The ligand transfer F* + B(CH3)3 → CH3* + BF(CH3)2, which hands CH3 to a top Al atom (originally bonded to 4 F and 2 O) on amorphous AlOF (a-AlOF) (1.39 nm² cell) was studied in RPBE//r2SCAN+rVV10 (remark: r2SCAN+rVV10 missed its lab check on barriers; includes a rearrangement after desorption; one site of one small amorphous model; the starting site has a lower form), where its effective barrier including desorption, defined as the largest rise from any state to a later state equals 2.18 eV. The ligand transfer F* + AlCl(CH3)2 → Cl* + AlF(CH3)2, which hands Cl to a top Zn atom (originally bonded to 5 F; already with 1 Cl in place of as many F) on ZnF2(110) surface (1.65 nm² cell) was studied in RPBE//r2SCAN+rVV10 (remark: r2SCAN+rVV10 missed its lab check on barriers; a higher saddle may lie on the way; a lower path may exist; other bonds change too; the product has a lower form), where its effective barrier including desorption, defined as the largest rise from any state to a later state equals 0.72 eV.